DFT results

r2SCAN predicts that the (001) face of TiRh4Zn2Al [P4/mmm, tetragonal] (a half-occupied layer of ZnAl termination above 2 Rh) has a surface energy of 2.55 J m⁻².

r2SCAN predicts that the (101) face of anglesite (plumbous sulfate) [Pnma, orthorhombic] (Pb termination above 2 O) has a surface energy of 0.31 J m⁻².

r2SCAN gives the (010) face of M'-type thulium orthotantalate (2 O termination above Tm) a surface energy of 0.85 J m⁻².

r2SCAN gives the (100) face of BaSnGeO5 [C2/c, monoclinic] (O termination above O and BaSnGeO) a surface energy of 0.49 J m⁻².